{"compound": "CsTlCuAgBr3Cl", "space_group": "P1", "method": "LDA", "hole effective mass (harmonic mean over directions) [m_e]": 1.610}
{"compound": "Pt2ZrHfS8", "space_group": "C2/m", "method": "HSE06+D3(BJ)", "hole effective mass (harmonic mean over directions) [m_e]": 0.728, "isotropic shear modulus μ (Hill approximation) [GPa]": 40.52, "Young's modulus (Voigt–Reuss–Hill average) [GPa]": 97.55, "maximum zone-centre phonon frequency ω_max of the modelled cell [cm-1]": 375.6, "energy of mixing ΔE_mix (reference states: HfPtS4 and ZrPtS4, both in space group P-3m1) [meV per atom]": 0.252, "VRH Poisson's ratio": 0.204}